## bare bixbyite-type In2O3(111), top In atom (originally bonded to 5 O) carrying 1 OCH3 (the surface has 1 H on its O atoms), 1.78 nm² supercell
r2SCAN+rVV10 results
remark: a state may be metastable
In Bader charge: 1.95 e
sum of the Bader charges of the ligands: -0.69 e
outward relaxation of the In atom: 0.15 angstrom
smallest bond length linking the indium atom to the surface: 2.14 angstrom
residual coordination number of the In atom to the surface: 5

## alpha-quartz GeO2, In at the Ge position (In(Ge))
DFT (r2SCAN) results
Bader charge of the In atom in charge state +3: 1.95 e
Bader charge of the In atom in charge state -1: 1.96 e

## normal spinel MgAl2O4, In at the Mg position (In(Mg))
DFT (r2SCAN) results
Bader charge of the In atom in charge state +1: 1.93 e
Bader charge of the In atom in charge state 0: 1.43 e
Bader charge of the In atom in charge state -1: 0.91 e

## monoclinic HfO2, In at the Hf position (In(Hf))
DFT (r2SCAN) results
Bader charge of the In atom in charge state +1: 2.01 e
Bader charge of the In atom in charge state -1: 2.03 e